## monoclinic Ga₂HgSn (Cm, no. 8)
vdW-DF2 results
remark: doubtful: it includes the strain energy of another functional's geometry
E_f: 0.2 eV per atom

## orthorhombic GaAl₂P₂Sb (Imm2, no. 44)
vdW-DF results
average volume per atom: 25 Å³/atom

## Ca3ZnO4 (R-3m)
PBE results
K0: 116 GPa

## orthorhombic Ga₂SiO₅ (Pnnm, no. 58)
PBE results
unit-cell edge length a: 8.104 angstrom
unit-cell parameter b: 8.237 angstrom
length of lattice vector c: 5.822 angstrom
ρ: 4.231 g/cm³
mean nearest-neighbour distance: 1.747 angstrom
shortest O–neighbor distance in the first coordination shell: 1.647 angstrom

## monoclinic TaNbSb₂O₁₀ (Pm, no. 6)
PBEsol results
ρ: 5.860 g/cm³
mean nearest-neighbour distance: 1.930 angstrom
unit-cell edge length a: 6.751 angstrom
unit-cell parameter b: 3.824 angstrom
length of lattice vector c: 7.752 angstrom
conventional-cell β: 106.4 deg

## Ag4STe (R-3m)
PET-MAD-S 1.6 (machine-learned potential) results
E_f: -0.1 eV per atom

## orthorhombic PtNi₂GeSi₂ (Pmm2, no. 25), at 4 GPa
PET-OMat-S (machine-learned potential) results
average volume per atom: 13 Å³/atom

## orthorhombic K₂SnWF₁₂ (Cmmm, no. 65)
LDA results
E_f: -2.9 eV per atom

## monoclinic ordered Sb₂Te₀.₇₅Se₂.₂₅ (Pm, no. 6), -1% uniaxial strain along [010]
PBE+D3(BJ) results
average volume per atom: 28 Å³/atom

## PtS₂, freestanding sheet, on the lattice of PtSe2
PW91 results
electron affinity: 4.9 eV

## Mn (I4/mmm)
PBE results
ρ: 7.922 g/cm³
mean nearest-neighbour distance: 2.514 angstrom
unit-cell edge length a: 2.581 angstrom
length of lattice vector c: 3.456 angstrom
⟨dNN⟩ (Mn site, 12-fold coordination): 2.536 angstrom
expt.: Mn (body-centered tetragonal, I4/mmm): a = 3.023, c = 2.92 Å (film, pseudomorphic on V(001), up to 15 A thick); Mn (cubic (complex), I-43m): density 7.44 g/cm³ (295 K)

## monoclinic TaV₃Si₃Ge (Pm, no. 6)
PET-MAD-S 1.6 (machine-learned potential) results
remark: doubtful: it relaxed to a cell whose proportions differ from the given one's by over 8%
lowest zone-center optical phonon frequency (negative if imaginary): 136.5 cm-1